Computed values

Within DFT (PBEsol), the band of the bend of OH bonded to Si (mixed with the Si-O stretch of OH bonded to Si; motion of the slab's own bonds; the higher in wavenumber of 2 such; 2 modes per cell) at the reacting site after the step O-SiMe3* + AlCl3 → O-AlCl2* + SiMe3Cl (earlier: SiMe3(NMe2) binds at O-H and loses NMe2 as HNMe2) on SiO2(101) (α-cristobalite, 4.9 single silanols/nm²) (cell area 1.6 nm²) (remark: not checked against measurements; the product may have lower forms; rough, from few k-points) is found to have an IR band intensity per simulation cell (sum over both field directions parallel to the surface) of 310 km/mol.